Computed values

rVV10 gives the vanadium chromium selenide V$_{3}$CrSe$_{8}$ [P$\bar{3}$m1] (remark: doubtful) a cell volume per atom of 20.8 Å³/atom.